GaCaH₅ (P2₁, No. 4)
functional: PBEsol
static dielectric constant: 20.5

ZnK₂Cs₂P₂ (R3̄m, No. 166), +1.5% biaxial strain in the (11-20) plane
functional: r2SCAN
static dielectric constant: 9.1

barium aluminum tantalate (Fm3̄m, No. 225)
functional: r2SCAN
static dielectric constant: 24.3

chalcopyrite silver aluminum sulfide (I4̄2d, No. 122)
functional: r2SCAN
static dielectric constant: 7.6

TcKRb₂O₄ (I4̄, No. 82), at 10 GPa
functional: r2SCAN
static dielectric constant: 6.4

Ba2AgAuO4 (C2/m), on the lattice of Sr2AgAuO4
functional: PBEsol
static dielectric constant: 21.9

Ba2Sr4Se3Te3 (C2/m)
functional: PBEsol
static dielectric constant: 12.6

NbAg₃S₂TeSe (Cm, No. 8)
functional: r2SCAN
static dielectric constant: 5.8

ScAg₂F₅ (Immm, No. 71)
functional: r2SCAN+D3(BJ)-ATM
static dielectric constant: 8.9

AgYO₂ (P6₃/mmc, No. 194), at 4 GPa
functional: PBEsol
static dielectric constant: 10.3

CdZnSSe (Cm, No. 8), at 1 GPa
functional: PBEsol
remark: doubtful
static dielectric constant: 9.8

InLiRb₂F₆ (Fm3̄m, No. 225)
functional: r2SCAN
static dielectric constant: 7.5